Within PBEsol on HSE06 geometries, substitutional Fe on the Ga site neighboring substitutional Hf on the Ga site in beta-Ga₂O₃ (C2/m) (charge +1, spin 5/2, on the Ga site with 6 O at a mean 2.00 Å and the Ga site with 6 O at a mean 2.00 Å, about C1 symmetry, nucleus: O with 2 Ga at 1.84 Å and 1 Fe at 1.96 Å, 1.96 Å from the atom with the most spin) is found to have a ¹⁷O Fermi contact term of -16.5 MHz, an axial component of the ¹⁷O hyperfine tensor, (A∥ − A_iso)/2 of -1.32 MHz, a ¹⁷O nuclear quadrupole coupling e²Qq/h of 5.48 MHz and a Voronoi spin population of the atom of 0.151 electrons.

An O atom (in C3H8AlO2; bonded to C and Al, and to Hf of the surface) of the adsorbed product of the step O-AlMe(OiPr)* + H2O → O-Al(OH)(OiPr)* + CH4 (earlier: AlMe2(OiPr) monomer binds at O-H and loses Me as CH4) on hydroxylated m-HfO₂(-111) with terminal and bridging OH coverages of 2.3 and 2.3 nm⁻² (adsorbed at a surface density of 0.76 × 10¹⁴ per cm²) was studied in PBEsol ΔSCF on r2SCAN+rVV10 geometries (remark: not checked against measurements; the product may have lower forms), where its O 1s core-level shift (CLS) referenced to the O with bonded neighbors C and Al in the free Me2Al(OiPr) molecule equals -0.07 eV.

An O atom (bonded to 4 In; to 3 In and 1 Ga without the defect; 3.23 Å from the defect) at interstitial H (charge -1; as a hydroxyl; nearest metals In at 2.4 Å, Ga at 2.4 Å, In at 2.6 Å, In at 2.6 Å and In at 3.1 Å) in amorphous In-Ga oxide (In:Ga = 2:1) was studied in HSE06 on r2SCAN geometries (remark: such values missed their lab check; a learned potential made the glass; metals trap two of the electrons, and in HSE06 such forms are almost never as stable as charge +1; includes a lasting rearrangement of the glass; the sign means little, as η is near 1), where its C_Q (e²qQ/h) of ¹⁷O equals -2.92 MHz.

CH₃OH* → CH₃* + OH* on Ir(111) precovered with 7.8 Cl atoms/nm² (lateral cell area: 1.03 nm²) was studied in harmonic transition-state theory on RPBE//rev-vdW-DF2 (remark: the layer rearranges into a higher form than its reference, and a lower one may exist; the search may have missed a lower arrangement of the layer; a lower path, on which other bonds change too, may exist; the reactant is unbound in this method, so this means little), where its base-10 logarithm of the forward reaction rate constant in s⁻¹ at 200 °C equals -16.3, its base-10 logarithm of the forward reaction rate constant in s⁻¹ at 300 °C equals -11.1 and its base-10 logarithm of the forward reaction rate constant in s⁻¹ at 400 °C equals -7.5.

Within rev-vdW-DF2, an ordered monolayer of the phosphonic acid C11H26NO3P (R-PO(OH)2 → RPO3H* + ½ H2, R = 11-aminoundecyl) on bare Mo(110) (4.09 molecules per nm², 2 per cell) (remark: this kind of calculation missed its lab check) is found to have a monolayer height, measured from the uncoated surface's highest atom to the molecules' highest atom with H omitted of 14.3 Å.

Within ωB97M-V//r2SCAN+rVV10, the reaction Hf(tfac)2* + F* + Htfac(g) → Hf(tfac)3* + HF(g) (tfac = trifluoroacetylacetonate) at a top Hf atom (originally bonded to 6 F; already out on the surface, 6.3 Å from its lattice site) on fluorinated monoclinic HfO2(-111), with 18.3 F per nm² (in a rebuilt form of the surface, 1.31 nm² cell) (remark: not checked against measurements; a state may be metastable; crowded by its periodic images; the surface has many rebuilt forms, and lower ones may exist; the surface is metastable, as it has a lower form) is found to have a reaction energy ΔE for taking up the ligand of 0.35 eV.

Substitutional Ge on the Y site in C-type Y₂O₃ (Y site, CN = 6 (O), d_avg = 2.28 Å, M = 1 μB (q = 0), 0 μB (q = -1)) was studied in HSE06 (remark: one charge is never the lowest (negative U); the host also self-traps holes; such energies were too low in their lab check), where its vertical emission energy for radiative capture of a hole by the defect in charge state -1 equals 1.66 eV and its Franck-Condon photoionization energy for hole release from charge 0 equals 4.67 eV.

Sc(N(CH₃)₂)3 + N₂H₄ → Sc(N(CH₃)₂)2(NH₂NH) + HN(CH₃)₂ (gas phase) was studied in transition-state theory with Eckart tunneling on r2SCAN-D4//ωB97X-D3(BJ) (remark: the same calculation in ωB97M-V missed its lab check on rates; in ωB97M-V at 300 °C it's limited by collisions, so only an upper bound; overstated, as the saddle lies below the reactants), where its log10 rate constant (cm3 molecule-1 s-1, 100 °C, high-P limit) equals -9.4, its log10 rate constant (cm3 molecule-1 s-1, 200 °C, high-P limit) equals -9.3, its log10 rate constant (cm3 molecule-1 s-1, 300 °C, high-P limit) equals -9.3 and its log10 rate constant (cm3 molecule-1 s-1, 400 °C, high-P limit) equals -9.3.

Within r2SCAN, Al substituting for Ru at the Σ5 (310)[001] symmetric tilt grain boundary in RuAl with the CsCl structure (occupying an Ru lattice site 3.2 Å away from the interface plane, one antisite in 0.84 nm²) (remark: not checked against measurements) is found to have an E_seg relative to a substitutional site in bulk RuAl (negative if bound) of 0.50 eV.

The band of the Hf-O stretch of OH bonded to Hf (mixed with the bend of OH bonded to Hf; the 3rd highest in wavenumber of 3 such; 2 modes per cell) at the reacting site before the step Hf-O-H* + TiCl4 → Hf-O-TiCl3* + HCl (earlier: HfCl4 binds at O-H and loses Cl as HCl, then H2O replaces the grafted group's Cl with OH, releasing HCl (three times)) on α-cristobalite SiO2(101) with 4.9 single silanols per nm² (1.6 nm² cell) was studied in r2SCAN+rVV10 (remark: not checked against measurements), where its IR intensity per cell from the dynamic dipole normal to the surface equals 13 km/mol.

Within LAK on r2SCAN geometries, an O atom (bonded to 1 In and 2 Ga at 1.84 to 2.16 Å) in a-In–Ga–Zn–O with cation ratio In:Ga:Zn = 2:3:1 (pristine structure from quench run 6) (remark: such values missed their lab check; a learned potential made the glass) is found to have a C_Q (e²qQ/h) of ¹⁷O of 4.71 MHz.

Within PBEsol ΔSCF on HSE06 geometries, a Hf atom (bonded to 6 O at 2.04 to 2.17 Å; 2.2 Å from the defect's centre; 6.2 Å into the monoclinic HfO2 from the other interface) at an O vacancy (charge +1; spin moment 1 μB; 5.9 Å into the monoclinic HfO2 from the interface) in a stack of monoclinic HfO₂(001) slab supported on non-crystalline SiO₂ (remark: atoms' shifts narrowly missed their lab check; one small model of the interface; the mean of any spin-split line; includes a move of the unpaired electrons, which photoemission may not show; the frozen core made Hf's shifts 21% too large in test molecules) is found to have a Hf 4f core-level shift relative to the mean binding energy inside the defect-free monoclinic HfO₂ of 0.07 eV.

N diffusing inward at the Si-terminated hexagonal MoSi₂(10-11) surface (most weakly bound N adatom at a coverage of 5.6 atoms/nm² (4 per cell), the rest remaining adsorbed, from its most stable surface site to its most stable subsurface site within 2.15 Å of the surface) was studied in RPBE + harmonic transition-state theory on rescaled rev-vdW-DF2 geometries and vibrations (remark: not checked against measurements; the layer reconstructs the surface, and other reconstructions may be lower; metastable, as a structure with another adatom moved lies lower; a whole plane shifted sideways, so it may depend on the slab's size; a lower route may have been missed; the saddle leads to a state with another adatom moved), where its log10 k (k in s⁻¹) at 200 °C equals 2.3, its log10 k (k in s⁻¹) at 300 °C equals 4.1 and its log10 k (k in s⁻¹) at 400 °C equals 5.4.

SiH(CH₃)₃* → SiH(CH₃)₂* + CH₃* on Ru(0001) precovered with 9.8 O atoms/nm² (lateral cell area: 1.02 nm²) was studied in RPBE//rev-vdW-DF2 (remark: the barrier may be too high, as the path starts above the reactants' lowest state; the layer rearranges into a higher form than its reference, and a lower one may exist; DFT didn't follow the whole path), where its activation energy (Ea) relative to the adsorbed reactant state equals 2.06 eV.

Within HSE06-D3(BJ)//r2SCAN+rVV10, the reaction N-H* + Ni(iPr-amd)2 → N-Ni(iPr-amd)* + HiPr-amd (first ligand exchange; iPr-amd = N,N'-diisopropylacetamidinato) on β-Si3N4(0001) with 6.0 NH2 and 6.0 NH per nm² (1.50 nm² cell) (remark: not checked against measurements) is found to have an adsorption energy prior to reaction, negative for binding of -0.96 eV, an energy of the separated products relative to the separated reactants of 0.69 eV, a reaction energy from separated reactants to separated products, best site found of -0.10 eV, an energy of reaction from isolated reactants to adsorbed products, before any product desorbs of -0.54 eV and a desorption energy of the gaseous product of 1.23 eV.

Substitutional P on the O site in ordered Mg₀.₅Zn₀.₅O (Pmc2₁) (ordered alloy structure, 2a position with a local environment of 2 Mg and 2 Zn, site–neighbour distances averaging 1.98 Å) was studied in DD-RSH-CAM (remark: the host's gap may be too wide; this method missed its lab check), where its trap level Et − Ev (0/-1) equals 4.07 eV and its trap depth Ec − Et (0/-1) equals 1.67 eV.

Within ωB97X-D3(BJ), the transition state of the gas-phase protolysis WO2Cl2 + (CH3)2NNH2 → WO2(CH3N(CH3)NH)Cl + HCl (singlet-state reaction) is found to have a r_H–Cl (forming bond) of 1.46 Å and a H–Cl Mayer bond order (forming bond) of 0.66.

A substrate-free layer, 0.37 nm thick, parallel to the (010) plane of Ni₂Si (Pnma) (2-layer slab at 300 K, current in the [100] direction) was studied in PBEsol on rescaled r2SCAN geometries (remark: not checked against measurements), where its ballistic conductance per unit width at E − EF = -0.2 eV equals 5.89 G₀/nm, its ballistic conductance per unit width at E − EF = -0.1 eV equals 6.54 G₀/nm, its ballistic conductance per unit width at E − EF = +0.1 eV equals 7.31 G₀/nm and its ballistic conductance per unit width at E − EF = +0.2 eV equals 6.01 G₀/nm.

Within r2SCAN, the recoil ejection of O from the surface of pristine IrO₂(110) (outermost surface O, 2-fold coordinated to Ir, kicked straight out along the normal, lateral cell area 1.20 nm², 0 K) (remark: not checked against measurements; r2SCAN probably overstates the slab's magnetism) is found to have an energy to remove a neutral O atom to infinity without relaxation of 5.59 eV.

the aqueous cleavage of the Si-O bond of Si(OH)2-O in the ring Si(OH)2O(SiH2O)2 (a cluster model of strained SiO2) by two HF (3 further explicit waters, etchant at 1 mol/L, its parts already together, associative path) was studied in ωB97M-V/C-PCM//B3LYP-D4 (remark: this method missed its lab check), where its Gibbs energy of activation at 25 °C taken as the largest increase from the reactants or any preceding minimum equals 65.6 kJ mol⁻¹ and its log10 of the pseudo-first-order Eyring rate constant per bond in s⁻¹ at 25 °C and 1 mol/L preassociated etchant equals 1.3.

An In atom (bonded to 5 O; 3.90 Å from the defect) at an O vacancy (charge 0; the missing O was bonded to 3 Ga; nearest metals Ga at 1.5 Å, In at 2.2 Å, Ga at 2.8 Å, Ga at 2.9 Å and Ga at 3.4 Å) in a-In-Ga-O (cation ratio In:Ga = 1:2) was studied in r2SCAN (remark: not checked against measurements; a learned potential made the glass; with the core hole its sign may differ), where its initial-state In 1s core-level shift (CLS) from the mean In binding energy in the defect-free film equals 0.24 eV and its change in the atom's initial-state In 1s binding energy on introducing the defect equals 0.02 eV.

Within PBEsol ΔSCF on r2SCAN+rVV10 geometries, a surface N atom (bonded to 3 Al, and to B of the adsorbate; 0.1 Å above the adsorbate-free surface's top heavy atom) beside reacted BF3 (split into BF2 (on Al and N) and F (on Al)) on bare AlN(10-10) surface (adsorbed at a surface density of 1.08 × 10¹⁴ per cm²) (remark: its lab check passed, but had no case like this; other products may be lower) is found to have an EB(N 1s) (adsorbate-free surface E_vac = 0, calibrated to one experimental line) of 402.99 eV and a N 1s core-level shift with respect to the substrate line of 1.63 eV.

Within r2SCAN, Br at a vacancy trap on the Ta sublattice of Ta₂N (P-31m) (Br coordinated by 7 Ta and 4 N) is found to have a Br vibrational energy ħω (lowest of three modes, frozen host lattice) of 17 meV, an intermediate ħω of the three localized Br modes in a rigid host lattice of 27 meV and a highest of the three localised-mode energies of bromine (frozen host) of 28 meV.

the cleavage of the Si–H bond in Si(SiH₃)₃-H (Si cluster model) by aqueous HF₂⁻ (1 extra explicit H2O, 1 M etchant, associative mechanism) was studied in ωB97M-V/C-PCM//B3LYP-D4 (remark: this method missed its lab check; with so few waters the separated reactants lie too high, so the etchant seems too reactive), where its Gibbs free energy of association of the separated reactants into the reactant complex at 25 °C equals 37.3 kJ mol⁻¹, its Gibbs free energy change at 25 °C from the separated reactants to transition state 1 (Si-F bond-forming step) equals 66.2 kJ mol⁻¹, its free energy of the adduct intermediate relative to the isolated reactants at 25 °C equals 62.2 kJ mol⁻¹ and its product-complex free energy at 25 °C, referenced to the free reactants equals -36.6 kJ mol⁻¹.

Within LAK with a full core hole on r2SCAN geometries, an O atom (neighbours Ga at 1.84 Å (which has 4 O), Ga at 1.87 Å (4 O), Ga at 2.13 Å (6 O)) in amorphous In-Ga-Zn oxide (In:Ga:Zn = 1:4:1) (defect-free, quenched sample 8, 1 eV broadening, energy scale calibrated to ZnO's measured peak) (remark: not checked against measurements; a learned potential made the glass) is found to have an O K-edge XAS peak cross-section (1st of 4 peaks) of 1.15 Mb, a peak absorption cross section at the oxygen K edge (2nd peak out of 4) of 0.79 Mb, an O K-edge absorption cross section at the 3rd of 4 peaks of 0.68 Mb and an absolute height of the 4th of 4 oxygen K-edge XAS peaks of 0.38 Mb.

polar orthorhombic (Pca21) HfO₂ with Si on 3.12% of the cation sites and Ce on 3.12% of the cation sites (unstressed, disorder represented by a single Hf₃₀SiCeO₆₄ quasirandom cell) was studied in r2SCAN+rVV10, where its CN_eff(Si) equals 5.6, its average first-shell bond length of Si equals 1.839 Å, its CN_eff(Hf) equals 6.6, its average first-shell bond length of Hf equals 2.126 Å, its CN_eff(Ce) equals 6.7 and its average first-shell bond length of Ce equals 2.255 Å.

rhenium cluster (n = 6) on a bare TiC(100) substrate (most favorable adsorption geometry found, cluster unreacted with the surface) was studied in r2SCAN+rVV10 (remark: this method missed its lab check), where its energy gain per atom on clustering of isolated adatoms (positive if clustering is favourable) equals 1.57 eV, its ΔE for detaching one adatom to infinite separation on the surface equals 2.60 eV, its formation energy per atom with respect to bulk metal equals 1.76 eV, its average energy per atom needed to remove all atoms of the cluster from the surface to vacuum as free atoms equals 6.20 eV, its ΔE of fission into supported clusters of size 4 and 2 equals 2.95 eV and its ΔE of fission into supported clusters of size 3 and 3 equals 4.94 eV.

the reaction Rh(cyclo[CCH₂CH₂CHCHCH₂CH₂CH])* → Rh* + cyclo[CCH₂CH₂CHCHCH₂CH₂CH]* on Rh(211) precovered with 15.0 O per nm² (lateral cell area: 1.07 nm²) was studied in harmonic transition-state theory on optB88-vdW//rev-vdW-DF2 (remark: the same calculation in rev-vdW-DF2 missed its lab check on clean surfaces' barriers; the surface itself rearranges; the layer rearranges into a higher form than its reference, and a lower one may exist; the search may have missed a lower arrangement of the layer; a lower path may have been missed; only an estimate, as no saddle converged), where its log10(k_rev/s⁻¹) at 300 °C, per site at unit coverages equals 4.8.

ZnTe (space group F-43m) doped with Br to 1.1×10²¹ cm⁻³ (6.25% substitution of Te) (periodic dopant array, charge state q = 0, cell fixed to the undoped r2SCAN+rVV10 lattice, no SOC) was studied in r2SCAN (remark: not checked against measurements), where its cell volume times rms matrix element of the dopant potential between conduction states separated by 1.03 Å⁻¹ and lying 0.39 eV from the band edge equals 86 eV Å³.

The band of the Al-O stretch of O bonded to Al, C and Ga (mixed with the skeletal bend at O bonded to Al, C and Ga; one mode per cell) at the reacting site after the step O-AlMe(OiPr)* + H2O → O-Al(OH)(OiPr)* + CH4 (earlier: AlMe2(OiPr) monomer binds at O-H and loses Me as CH4) on amorphous InGaZnO₄ with a surface OH density of 6.9 nm⁻² (A_cell = 1.2 nm²) was studied in PBEsol (remark: not checked against measurements; one small patch, and a learned potential made the glass; the product may have lower forms; rough, from few k-points), where its IIR per cell (in-plane, x + y) equals 92 km/mol.

The O–vacancy pair in cubic diamond (C) (net spin moment: 0 μB for charge +2, 1 μB for charge +1) was studied in HISS (remark: may be a broken-symmetry spin state; such values missed their lab check), where its lattice relaxation energy in charge state +2, starting from the relaxed structure of charge state +1 equals 0.13 eV, its Huang–Rhys factor in charge state +2, starting from the geometry of charge state +1 equals 1.5, its effective phonon energy ħΩ in charge state +2, along the +2/+1 configuration coordinate equals 83 meV, its lattice relaxation energy in charge state +1, starting from the relaxed structure of charge state +2 equals 0.14 eV, its Huang–Rhys factor in charge state +1, starting from the geometry of charge state +2 equals 1.6 and its effective phonon energy ħΩ in charge state +1, along the +2/+1 configuration coordinate equals 87 meV.

SiH₂I₂* → SiH₂I* + I* on Si-terminated Mo₃Si(110) with 5.9 I nm⁻² preadsorbed (lateral cell area: 1.35 nm²) was studied in RPBE//rev-vdW-DF2 (remark: any barrier to entering the layer is left out; only an estimate, as no saddle converged), where its Ea,app (from the gas-phase reactant) equals 2.88 eV.